[r2SCAN+rVV10] Im-3m Fe(100) on P-4m2 InGaSb2(001) [zincblende (100)]: shortest distance across the interface = 2.48 Å, interface dipole Δ = -0.58 eV
[r2SCAN+rVV10] PdHg (111)/B6P (10-11): shortest distance across the interface = 2.13 Å, interface dipole Δ = -1.13 eV
[r2SCAN+rVV10] Ccce AuSn4(110) on F-43m ZnSe(110): shortest distance across the interface = 2.60 Å, interface dipole Δ = -0.42 eV
[r2SCAN+rVV10] NbAu2 (11-20)/HfSiO4 (101): shortest distance across the interface = 2.12 Å, interface dipole Δ = 1.67 eV
[r2SCAN+rVV10] TiSi (001)/RbN3 (100): shortest distance across the interface = 2.12 Å, interface dipole Δ = 1.37 eV
[r2SCAN+rVV10] bcc W (110)/Ge2ON2 (110): shortest distance across the interface = 1.97 Å, interface dipole Δ = 0.18 eV
[r2SCAN+rVV10] I4/mmm Pt2Si(112) on P-43m Cu3NbSe4(110): shortest distance across the interface = 2.37 Å, interface dipole Δ = 1.01 eV
[r2SCAN+rVV10] PtSn2 (110)/BaSiN2 (010): shortest distance across the interface = 3.37 Å, interface dipole Δ = 2.54 eV
[r2SCAN+rVV10] LaCd (110)/CdAs2O6 (10-11): shortest distance across the interface = 2.16 Å, interface dipole Δ = -2.06 eV
[r2SCAN+rVV10] TiAlN2 (001) [rock salt (100)]/Bi4Te3 (10-11): shortest distance across the interface = 2.72 Å, interface dipole Δ = -2.98 eV
[r2SCAN+rVV10] PdCoO2 (01-12)/NdPO4 (010): shortest distance across the interface = 1.95 Å, interface dipole Δ = 0.00 eV
[r2SCAN+rVV10] Cmcm BaPd(010) on P-4m2 InGaP2(001) [zincblende (100)]: shortest distance across the interface = 2.26 Å, interface dipole Δ = -2.66 eV